Calculations on CsCu3Co4Ge2O12 (Amm2, #38) with r2SCAN+U yield a shear modulus G of 40 GPa and a Young's modulus (Y) of 106 GPa.
Calculations on Pt4Zn5 (I4/mmm, #139) with DFT-r2SCAN yield a bulk modulus B_0 of 157 GPa.